Task: estimate the DFT-LDA result for InAl3As2Sb2 (Cm).
Answer: E_form -0.3 eV per atom

Task: estimate the r2SCAN meta-GGA result for Cu2HfS3 (C2/m).
Answer: E_form -1.0 eV per atom

Task: estimate the DFT-LDA result for ScAgTe2 (P-3m1).
Answer: E_form -0.8 eV per atom

Q: What does r2SCAN+rVV10 give for Mn2SnSe4 (Cmmm)?
A: The E_form is -0.7 eV per atom.

Task: estimate the MACE-MPA-0 (machine-learned potential) result for TaTiN2 (Pmma).
Answer: E_form -1.2 eV per atom

Q: What does DFT (PBEsol) give for chalcopyrite MgSiN2 (I-42d)?
A: The E_form is -1.3 eV per atom.

Task: estimate the DFT (PBEsol) result for Pd4Ga (Cmmm).
Answer: E_form -0.3 eV per atom

Task: estimate the MS2 result for Ca4AuZn (P4/mmm) (remark: doubtful: it includes the strain energy of another functional's geometry).
Answer: E_form -0.3 eV per atom

Task: estimate the HSE06+D3(BJ) result for ZrSnTe4 (P2/m).
Answer: E_form -0.5 eV per atom

Task: estimate the rev-vdW-DF2 result for ScBiO3 (C2/m) (remark: doubtful: it includes the strain energy of another functional's geometry).
Answer: E_form -2.5 eV per atom

Task: estimate the rMS-RPBEl result for Y3AgO6 (P2/m).
Answer: E_form -2.6 eV per atom

Q: What does DFT (PBEsol) give for KBaSb (F-43m)?
A: The E_form is -0.8 eV per atom.